r²SCAN run on orthorhombic WTa₂Dy₂CaN₆ (Cmcm) finished: enthalpy of formation = -1.47 eV per atom